Computed values

| formula | theory | shortest Al–Rh bond length between adsorbate and surface [Å] | shortest bond from adsorbate Al to surface Al [Å] | shortest C–Rh bond length between adsorbate and surface [Å] | shortest F–Al bond length between adsorbate and surface [Å] | d_max(Al-C) within the adsorbate [Å] | largest C-C bond length inside the adsorbate [Å] |
|---|---|---|---|---|---|---|---|
| Al(C2H5)2F/RhAl(110) with mixed Al/Rh termination | rev-vdW-DF2 | 2.51 | 2.75 | 2.30 | 1.91 | 2.26 | 1.54 |